DFT results

Crystal & Symmetry & System & Method & Remark & Formation energy [eV/atom] \\
\hline
Rb4NaAgLi2Te4 & I-42m & - & DFT (PBEsol) & - & -0.92 \\
BaMgAg & P4/nmm & - & r²SCAN+SOC & - & -0.19 \\
cadmium mercury zinc sulfide (Cd2HgZn2S5) & Cm & - & PET-OMat-S (machine-learned potential) & - & -0.60 \\
Co6Ge2Si & P-62m & - & r²SCAN+rVV10 & - & -0.08 \\
Ca2MgS3 & Immm & - & rMS-RPBEl & doubtful: it includes the strain energy of another functional's geometry & -1.85 \\
SnZnSSe & P3m1 & two-dimensional crystal, thickness 1 layer & HSE06 hybrid DFT & doubtful: it includes the strain energy of another functional's geometry & -0.54 \\
PtIn2 intermetallic & I4/mcm & - & AM05 & doubtful: it includes the strain energy of another functional's geometry & -0.39 \\
Cs2IrCl4Br2 & I4/mmm & - & MACE-MPA-0 (machine-learned potential) & - & -1.30 \\
Ni6TiSi4 & P-6m2 & - & HSE06 hybrid DFT & - & -0.63 \\
AcSbOSe2 & P4/nmm & two-dimensional crystal, thickness 1 layer & SevenNet-l3i5+D3(BJ) (machine-learned potential) & - & -1.61 \\
Ti4FeRh & P4/mmm & - & BEEF-vdW & doubtful: it includes the strain energy of another functional's geometry & -0.41 \\
Sn2HfSiO6 & R3 & - & rVV10 & - & -2.40 \\